DFT results

- H_i defect in amorphous In-Sn-Zn oxide, cation ratio In:Sn:Zn = 1:1:1, mean over O sites bonded to 3 In + 1 Zn: r²SCAN (remark: a learned potential made the glass; not checked against measurements) relative energy with respect to the average oxygen site, charge +1 -0.04 eV
- H_i defect in amorphous In-Sn-Zn oxide, cation ratio In:Sn:Zn = 3:1:2, mean over O sites bonded to 1 In + 3 Zn: r²SCAN (remark: a learned potential made the glass; not checked against measurements) relative energy with respect to the average oxygen site, charge +1 -0.16 eV
- interstitial H in amorphous In-Ga-Sn-Zn oxide (In:Ga:Sn:Zn = 2:1:1:2), mean over O sites bonded to 2 Sn + 1 Zn: r²SCAN (remark: a learned potential made the glass; not checked against measurements) relative energy with respect to the average oxygen site, charge +1 -0.09 eV
- H_i defect in amorphous In-Al-Zn oxide, cation ratio In:Al:Zn = 3:1:2, mean over O sites bonded to 2 In + 1 Al: r²SCAN (remark: a learned potential made the glass; not checked against measurements) relative energy with respect to the average oxygen site, charge +1 0.14 eV
- H_i defect in amorphous In-Sn-Zn oxide, cation ratio In:Sn:Zn = 4:1:1, mean over O sites bonded to 2 In + 1 Sn + 1 Zn: r²SCAN (remark: a learned potential made the glass; not checked against measurements) relative energy with respect to the average oxygen site, charge +1 0.17 eV